{"compound": "wurtzite GaN", "space_group": "P63mc", "system": "interstitial W, charge +2, spin 1, about Cs symmetry, nucleus: Ga with 4 N at 1.90 to 2.00 Å, 2.84 Å from the atom with the most spin, mean of 2 alike", "method": "PBEsol on HSE06 geometries", "quadrupole coupling eQVzz/h of ⁶⁹Ga [MHz]": -22.9, "net spin on the atom (in its Voronoi cell) [electrons]": 0.021}